{"compound": "B substituting for Ge at the NiGe(001)/Ge(001) interface", "system": "at a coverage of 1.03 × 10¹⁴ atoms cm⁻²", "method": "r2SCAN meta-GGA", "remark": "another sort of site lies lower; the contact is strongly strained; an idealized interface; this method failed its lab check", "energy relative to the main interface site (in place of Ge, in the second atomic layer of NiGe) [eV]": 0.00, "energy relative to the main interface site (in place of Ge, in the interior of NiGe) [eV]": 0.82}
{"compound": "TiN (001)/AlN (11−20) (wurtzite type) interface", "method": "r²SCAN+rVV10", "remark": "this method failed its lab check", "work of separation [J/m²]": 1.30, "work of adhesion (at most twice the metal's surface energy) [J/m²]": 1.30, "contact angle [degrees]": 106}
{"compound": "Be4B/3C-SiC (001) interface", "method": "r2SCAN meta-GGA", "interface energy [J/m²]": 2.15}
{"compound": "VP4/AlGaAs2 (001) interface", "method": "r²SCAN with HSE06 band edges", "remark": "this method failed its lab check", "electron barrier [eV]": 0.99, "hole barrier [eV]": 0.75}
{"compound": "rhombohedral YOF (0001)/orthorhombic Ca2Ge (100) junction", "method": "r²SCAN+rVV10", "work of separation [J/m²]": 0.46, "shortest distance across [Å]": 2.29, "interface dipole [eV]": -0.79}
{"compound": "LaGe/GaN (10-10) interface", "method": "r2SCAN meta-GGA", "interface energy [J/m²]": 0.78}
{"compound": "Cu(111) on Al2O3(0001) (corundum structure)", "measured": "Cu on Al2O3: work of adhesion = 0.49 J/m² (liquid metal, at metal's melting point)", "method": "r²SCAN+rVV10", "remark": "this method failed a lab check: a work of adhesion's change between two substrates", "work of separation [J/m²]": 1.12, "work of adhesion (at most twice the metal's surface energy) [J/m²]": 1.12, "contact angle [degrees]": 113}
{"compound": "Pd3B/GaSb (001) interface", "method": "r²SCAN with HSE06 band edges", "remark": "this method failed its lab check", "electron barrier [eV]": 0.57, "hole barrier [eV]": -0.03}